{"formula": "InSn2", "case": "thin film exposing the (001) face, approximately 7 Å thick", "xc": "HSE06", "theoretical energy band gap [eV]": 0.00}
{"formula": "Ca3Cu2", "sg": "P4/mbm", "xc": "r2SCAN", "cell length a [Å]": 7.744, "c-axis lattice parameter [Å]": 4.363}
{"formula": "Fe2P2O7", "case": "thin film exposing the (010) face, thickness ~12 Å, Co replacing the outermost Fe atoms", "xc": "HSE06", "remark": "doubtful: this k-mesh is coarse for a metal", "electron affinity [eV]": 3.22}
{"formula": "MoAl5", "sg": "R-3c", "case": "Pt substituting for Mo, 1 in 8", "xc": "HSE06", "near-Fermi-level density of states (DOS, window half-width ≈ 0.4 eV) [states/eV per atom]": 0.245}
{"formula": "Sc6MoAs2", "sg": "P-62m", "xc": "PBEsol", "near-Fermi-level density of states (DOS, window half-width ≈ 0.4 eV) [states/eV per atom]": 0.796}
{"formula": "Hf2Ir", "sg": "I4/mmm", "xc": "MVS", "near-Fermi-level density of states (DOS, window half-width ≈ 0.2 eV) [states/eV per atom]": 0.373, "average Fermi velocity [10⁵ m/s]": 5.457}
{"formula": "Cs2VCl4Br2(100)", "sg": "I4/mmm", "case": "11.0 Å slab", "xc": "r2SCAN", "surface energy [J/m²]": 0.07}
{"formula": "Sb4S3Te3", "sg": "P2/m", "xc": "MACE-MPA-0+D3(BJ) (machine-learned potential)", "bulk elastic modulus [GPa]": 31}
{"formula": "Sc4ZrN5", "sg": "Immm", "xc": "r2SCAN", "mean atomic volume [A^3/atom]": 11.5}
{"formula": "LiVO2", "sg": "I4_1/amd", "case": "neutral O self-interstitial (O_i), 32-atom supercell", "xc": "WC", "near-Fermi-level density of states (DOS, window half-width ≈ 0.4 eV) [states/eV per atom]": 0.432, "total magnetic moment per cell [μ_B]": 0.006, "maximum local spin moment [μ_B]": 1.482}
{"formula": "Sc5Co2In4", "sg": "Pbam", "xc": "HSE06", "theoretical energy band gap [eV]": 0.00}
{"formula": "CdAs2(001)", "sg": "P2_1/c", "case": "12.3 Å slab", "xc": "PET-OMAD-S (machine-learned potential)", "surface energy [J/m²]": 0.41}
{"formula": "MnAu2Ag6", "sg": "C2/m", "case": "(001) surface, 18.1 Å film", "xc": "EV93", "net magnetic moment μ [μB per atom]": 0.48}
{"formula": "VRhSb", "sg": "F-43m", "case": "neutral Sb antisite on the Rh site (Sb_Rh), 24-atom supercell", "xc": "LDA", "near-Fermi-level density of states (DOS, window half-width ≈ 0.4 eV) [states/eV per atom]": 1.048, "spin polarisation near the Fermi level [%]": 65.31, "total magnetic moment per cell [μ_B]": 12.57, "maximum local spin moment [μ_B]": 1.838}
{"formula": "La2CdZnAs2O2", "sg": "P-4m2", "xc": "r2SCAN", "cell length a [Å]": 4.164, "c-axis lattice parameter [Å]": 9.215}
{"formula": "AlB2-type ZrB2", "case": "La substitutional on Zr (LaZr), site fraction 1/8", "xc": "r2SCAN", "cell length a [Å]": 3.196, "c-axis lattice parameter [Å]": 3.663, "average bond length at the dopant site (12 nearest neighbors) [Å]": 2.677, "relative change in mean atomic volume [%]": 5.016}